Calculated properties

Q: What does r2SCAN give for Y₂OsPt₃Si₄ (#115)?
A: The near-Fermi-level density of states (DOS, window half-width ≈ 0.2 eV) is 0.286 states/eV per atom, the G_Hill is 79.80 GPa, the VRH-averaged elastic modulus E is 208.6 GPa, the elastic modulus C11 is 289.4 GPa, the elastic modulus C12 is 117.1 GPa and the elastic modulus C13 is 134.8 GPa.

Q: What does HSE06 give for FeGa₂ (#70) (lattice parameters set to FeAl₂ values)?
A: The theoretical minimum direct energy gap is 1.181 eV.